gaseous Fe(CO)3(py)⁺, quartet, cation of: tricarbonyl(pyridine)iron
functional: PBE0-D3(BJ)//ωB97X-D3(BJ)
remark: a ground state's spin is unsure
electronic energy of the doublet relative to the quartet: 0.02 eV

a-GaZnO (Ga:Zn = 1:2), 9 O atoms (those within 4 Å of the defect) at interstitial H (charge -1; as H on metal; nearest metals Zn at 1.6 Å, Zn at 1.8 Å, Ga at 3.2 Å, Ga at 3.4 Å and Zn at 3.5 Å)
functional: r²SCAN
remark: not checked against measurements; a learned potential made the glass; usually not the lowest form at this charge; includes a lasting rearrangement of the glass; without the cell's charged background, about 0.2 eV higher per unit of positive charge
mean initial-state O 1s binding-energy shift (relative to the same atoms without the defect): -0.32 eV

ZrSiO4 (space group I41/amd), P on Si's site next to a vacancy of O, in its lowest form at each charge
functional: r²SCAN
remark: not checked against measurements
lowest principal value of the elastic dipole (positive if it expands the crystal) (charge +1, Fermi level at the valence band top): -9.8 eV
middle principal value of the elastic dipole (positive if it expands the crystal) (charge +1, Fermi level at the valence band top): -5.1 eV
highest principal value of the elastic dipole (positive if it expands the crystal) (charge +1, Fermi level at the valence band top): -3.1 eV

gaseous InH2Et, name: ethyldihydridoindium
functional: binary-encounter-Bethe (BEB) theory on G0W0 levels//ωB97X-D3(BJ)
remark: this method missed its lab check
peak total electron-impact ionization cross section: 11.6 Å²

Si-O scission of Si(C6H5)(OH)2-OSiH3 by OH⁻ in water, modelling a low-k film or a silane-derived monolayer, plus 3 explicit H2O, etchant conc. 1 M, proceeding associatively
functional: ωB97M-V/SMD//B3LYP-D4
remark: this method missed its lab check
gas-phase electronic part of the Gibbs energy barrier at 25 °C: 49.8 kJ/mol
continuum solvation part of the Gibbs energy barrier at 25 °C: -0.7 kJ/mol
zero-point part of the Gibbs energy barrier at 25 °C: -5.5 kJ/mol
thermal enthalpy part of the Gibbs energy barrier at 25 °C: -0.9 kJ/mol
entropic (-TΔS) part of the Gibbs energy barrier at 25 °C: 0.4 kJ/mol

ordered Mg0.5Zn0.5Se (space group P-4m2, tetragonal), Ge dopant on a Se site, ordered phase of the alloy
functional: HSE06
remark: the host's gap may be too narrow
transition level above valence band (0/-1): 1.91 eV
transition level below conduction band (0/-1): 1.03 eV

osmium (Os) (space group P63/mmc, hexagonal), freestanding (0001) thin film (t = 0.65 nm), thickness: 3 atomic layers, adsorbate: N (ordered, top side only), coverage: 7.7 atoms/nm²
functional: r²SCAN
height of N above the film's highest atom: 1.14 Å
shortest distance from adsorbed N to Os: 1.95 Å

wurtzite GaN co-doped with Be (4.17% of cation sites) and Zr (4.17% of cation sites), zero stress, one Ga44Be2Zr2N48 special quasirandom structure (SQS), single-domain
functional: PBEsol
remark: not checked against measurements
elastic constant C11: 329 GPa
elastic constant C12: 128 GPa
elastic constant C13: 99 GPa
elastic constant C33: 357 GPa
elastic constant C44: 87 GPa

alpha-Al2O3 (space group R-3c), C on O's site next to Mg on Al's site, charge 0, spin 1/2, about C1 symmetry
functional: DD-PBE0 on HSE06 geometries
net spin on all the Al atoms: 0.07 electrons
net spin on all the C atoms: 0.71 electrons
net spin on all the Mg atoms: 0.03 electrons
net spin on all the O atoms: 0.19 electrons

(2×2)-O_fcc/Ir(111) at θ_O = 0.25, Cr atom (in C4CrO4; bonded to 4 C, and to 3 Ir of the surface) of reacted Cr(CO)6 (split into C4CrO4 (on Ir), CO2 (with O from the slab, with no bond to the surface) and CO (on Ir)), surface coverage 0.98 nm⁻²
functional: RPBE ΔSCF on r²SCAN+rVV10 geometries
remark: not checked against measurements; other products may be lower; less sure for a transition metal in a compound
core-level Cr 2p3/2 binding-energy shift (relative to Cr bonded to 6 C in gaseous Cr(CO)6, after adding the adsorbate-free surface's work function): -2.01 eV

amorphous In-Ga-Zn oxide (In:Ga:Zn = 3:2:1), In atom (bonded to 4 O; 3.99 Å from the defect) at interstitial H (charge +1; as a hydroxyl; nearest metals Ga at 2.5 Å, In at 2.7 Å, Zn at 2.8 Å, Ga at 3.1 Å and In at 3.1 Å)
functional: r²SCAN
remark: such values missed their lab check, which had only other elements; a learned potential made the glass; includes a lasting rearrangement of the glass
quadrupole coupling C_Q of ¹¹⁵In: -141 MHz
field-gradient asymmetry η: 0.27

otherwise uncovered germanium (001) surface with 2×1 periodicity, reaction AlCl2* → AlCl* + Cl* (decomposition of an adsorbed fragment; the group's Cl moves to a surface Ge atom that is bonded to its site, and its Al atom bonds to a surface Ge atom that is two bonds from its site) at neighbouring atoms of two dimers in one row (Ge-AlCl2 and Ge-Cl), in-plane supercell area 2.56 nm²
functional: transition-state theory on HSE06-D3(BJ)//r²SCAN+rVV10
remark: r2SCAN+rVV10 missed its lab check on barriers; a higher saddle may lie on the way; a state with two lone dangling bonds may have a lower, spin-polarized form; the surface rearranged as it relaxed
log10 of the rate constant of crossing the barrier in s⁻¹ (300 °C): 1.4
log10 of the rate constant of crossing the barrier in s⁻¹ (400 °C): 3.1
log10 of the rate constant of crossing the barrier in s⁻¹ (500 °C): 4.3